{"formula": "KY2Ti2O5S2", "sg": "P4/mmm", "xc": "r²SCAN", "hyperbolic spectral bandwidth Δ(ħω) [eV]": 0.39, "avg. Im ε_inter for λ from 800 to 2500 nm": 1.5}